Simulation summary

| crystal | case | functional | remark | result |
|---|---|---|---|---|
| Ti replacing Ni at the coincidence interface of NiAl(110) with O-terminated α-quartz SiO2(0001) | substituting for Ni 1.4 Å from the interface plane, one solute atom per 1.74 nm², matched at 15:8 surface cells, rotated by 30°, SiO2 strained by 2.9% and 0.8% | r²SCAN | not checked against measurements; an idealized interface, with no sites tried inside the SiO2; the partner has distorted | energy change on moving the solute from a substitutional site in bulk NiAl to the segregation site -2.99 eV |
| P occupying a Ni site at the coincidence-site-lattice Σ9 (221)[1-10] symmetric tilt boundary in CsCl-type NiAl | one solute atom per 0.74 nm² | RPBE | not checked against measurements | segregation energy at the most stable site, relative to a substitutional site in bulk NiAl (negative = favorable segregation) -1.46 eV |